Simulation summary

Cu3Al (No. 59), interstitial aluminum (Al_{i}), a < b setting
functional: DFT-r2SCAN
remark: a host atom left its site as it relaxed; may depend on the cell's size; another form has nearly the same energy
point-defect relaxation volume from a 192-site supercell calculation: 26.2 Å^3
nearest defect atom–Cu distance: 2.53 Å
Bader charge of the Al defect atom: 1.44 e

clean Cu(111) surface after uptake of 18.2 H atoms/nm², removal of one surface atom as Cu(g), periodic surface cell, 0.66 nm² in area
functional: rev-vdW-DF2//r²SCAN+rVV10
remark: not checked against measurements; an upper bound
ΔE_rem (minimum over sites found, any ligands supplied by the surface): 4.54 eV

a-ZrO2/a-SiO2 stack, Zr atom (bonded to 7 O at 2.00 to 2.61 Å; 5.8 Å into the amorphous ZrO2 from the interface) in a stack
functional: DFT-HSE06
remark: one small model of the interface
IAO-derived net atomic charge q(Zr) in the ground state: 1.63 e

CdTe (F-43m), intrinsic stacking fault on (111), under 3% compressive strain along the plane's normal, counting the work against that constant stress
functional: DFT-r2SCAN
excess volume per unit fault area, ΔV/A: 0.029 Å
change in electron potential energy across the fault in the direction of the cation face: 0.019 eV